Simulation summary

Crystal  Symmetry  Functional  Result
GeS₄Y₆  Cmcm, no. 63  r²SCAN  distance between the nearest yttrium and sulfur atoms 2.69 Å; distance between the nearest yttrium and germanium atoms 2.89 Å
C15H11ClN2O3  P-1  r2SCAN+rVV10  distance between the nearest carbon and hydrogen atoms 1.08 Å; distance between the nearest carbon and nitrogen atoms 1.15 Å; distance between the nearest carbon and oxygen atoms 1.21 Å; first-neighbor distance r(C–C) 1.34 Å; distance between the nearest carbon and chlorine atoms 1.73 Å
MgO₄S  I4₁/amd, no. 141  r²SCAN  distance between the nearest sulfur and oxygen atoms 1.48 Å; distance between the nearest magnesium and oxygen atoms 2.17 Å
Rb2LiMnBr5  Cmc21  r2SCAN+U+rVV10  distance between the nearest lithium and bromine atoms 2.42 Å; distance between the nearest manganese and bromine atoms 2.60 Å; distance between the nearest rubidium and bromine atoms 3.31 Å